Calculated properties

When TiCu2Co (P4mm) is calculated with GGA-PBEsol, the formation energy from the elements is -0.12 eV/atom.
We ran rev-vdW-DF2 on GaAlNaKTe4 (I222) and found that its formation energy from the elements is -0.69 eV/atom.
We ran r²SCAN+SOC on MoTi (Cmmm) and found that its formation energy from the elements is -0.07 eV/atom.
We ran revPBE on GaInPt (F-43m) (remark: doubtful: it includes the strain energy of another functional's geometry) and found that its formation energy from the elements is -0.38 eV/atom.
When Al3GaO6 (R3) is calculated with GGA-PBE (remark: doubtful: it includes the strain energy of another functional's geometry), the formation energy from the elements is -2.71 eV/atom.
When Co7Fe (P-6m2) is calculated with GGA-PBEsol, the formation energy from the elements is 0.02 eV/atom.
We ran r²SCAN+rVV10 on ZrPd4Si (P-6) (remark: doubtful: it includes the strain energy of another functional's geometry) and found that its formation energy from the elements is -0.64 eV/atom.
We ran DFT-LDA on WO2F2 (Cmcm) (remark: doubtful: it includes the strain energy of another functional's geometry) and found that its formation energy from the elements is -2.77 eV/atom.
When Sr3P4 (Fdd2) is calculated with PET-MAD-S 1.6+D3(BJ) (machine-learned potential), the formation energy from the elements is -1.17 eV/atom.
When TiZrO4 (P2/c) is calculated with PW91 (remark: doubtful: it includes the strain energy of another functional's geometry), the formation energy from the elements is -3.28 eV/atom. In the lab, TiZrO4 (Pbcn) shows a formation enthalpy of -2024.1 kJ/mol (298 K).
We ran PET-OMat-S (machine-learned potential) on RuIrSi4 (R-3m) and found that its formation energy from the elements is -0.40 eV/atom.
When In2AlSc3N6 (C2/m) is calculated with DFT-LDA, the formation energy from the elements is -1.31 eV/atom.
When SnNbS2Se2 (Pm) is calculated with PBE+D3(BJ), the formation energy from the elements is -0.66 eV/atom.
We ran MACE-MPA-0 (machine-learned potential) on AlGa4N3P2 (R3m) and found that its formation energy from the elements is -0.44 eV/atom.
We ran GGA-PBE on HfNi2Si2 (I4/mmm) and found that its formation energy from the elements is -0.75 eV/atom.
We ran GGA-PBEsol on Y4AsPS3 (P-6m2) and found that its formation energy from the elements is -1.65 eV/atom.
We ran GGA-PBEsol on alpha-Si3N4 and found that its formation energy from the elements is -1.22 eV/atom. As measured, it has a formation enthalpy of -828.9 kJ/mol (α).
When Zn4Te3Se (P-43m) is calculated with rev-vdW-DF2 (remark: doubtful: it includes the strain energy of another functional's geometry), the formation energy from the elements is -0.47 eV/atom.
When GeSi2C2Sn (P3m1) is calculated with PBE+D3(BJ) (remark: doubtful: it includes the strain energy of another functional's geometry), the formation energy from the elements is 0.37 eV/atom.
When NbTa2C3 (C2/m) is calculated with GGA-PBEsol, the formation energy from the elements is -0.67 eV/atom.
We ran r²SCAN on Ge2BiSbTe5 (Cm) (remark: doubtful: it includes the strain energy of another functional's geometry) and found that its formation energy from the elements is -0.06 eV/atom.
When ZnMg3Ge2Si2N8 (P1) is calculated with PET-MAD-S 1.6+D3(BJ) (machine-learned potential), the formation energy from the elements is -1.04 eV/atom.
When Mg2Cd3HgTe6 (C2) is calculated with PBE+D3(BJ) (remark: doubtful: it includes the strain energy of another functional's geometry), the formation energy from the elements is -0.46 eV/atom.
When KHg2 (Imma) is calculated with PET-OMAD-S (machine-learned potential), the formation energy from the elements is -0.27 eV/atom. When KHg2 (Imma) is measured, the formation enthalpy is -20 kcal/mol (298 K).